Calculated properties

We ran r²SCAN+rVV10 on a free-standing (101) film of 6 cation layers cut from tetragonal (P42/nmc) HfO2 (indexed on a 3.6 × 3.6 × 5.2 Å cell, bare, doped with 2 Dy for Hf and 1 O vacancy per 45 Å² cell, dopants in the second cation layer) (remark: not checked against measurements; the doped film is only metastable) and found that its solution energy (taking up bixbyite Dy2O3 and giving off monoclinic HfO2) is -0.690 eV per Dy and its change in E_vac(dopant side) − E_vac(far side) due to doping is -1.13 eV.